DFT results

r2SCAN+rVV10 gives the (111) surface of Pb5Bi3 in I4/mcm a surface formation energy of 0.5 J m⁻².